{"formula": "tetragonal La2Zr2O5Te2", "sg": "I4/mmm, No. 139", "xc": "r2SCAN+rVV10", "elastic constant (C11) [GPa]": 185, "elastic constant (C12) [GPa]": 51.9, "elastic constant (C13) [GPa]": 43.2, "elastic constant (C33) [GPa]": 48.6, "elastic constant (C44) [GPa]": 30.5, "elastic constant (C66) [GPa]": 83.9}
{"formula": "triclinic Y4MgMn3O12", "sg": "P-1, No. 2", "xc": "r2SCAN+U", "elastic constant (C24) [GPa]": -1.9, "elastic constant (C25) [GPa]": 1.1, "elastic constant (C26) [GPa]": 1.7, "elastic constant (C34) [GPa]": -2.4, "elastic constant (C35) [GPa]": -9.4, "elastic constant (C36) [GPa]": -14.7}
{"formula": "triclinic Li6Be3(BO3)4", "sg": "P-1, No. 2", "xc": "r2SCAN meta-GGA", "elastic constant (C11) [GPa]": 242, "elastic constant (C12) [GPa]": 60.4, "elastic constant (C13) [GPa]": 71.4, "elastic constant (C22) [GPa]": 143, "elastic constant (C23) [GPa]": 85.3, "elastic constant (C33) [GPa]": 185}
{"formula": "tetragonal Sc2Au2Ga", "sg": "P4/mbm, No. 127", "xc": "r2SCAN meta-GGA", "elastic constant (C11) [GPa]": 138, "elastic constant (C12) [GPa]": 92.4, "elastic constant (C13) [GPa]": 92.8, "elastic constant (C33) [GPa]": 126, "elastic constant (C44) [GPa]": 57.2, "elastic constant (C66) [GPa]": 45.9}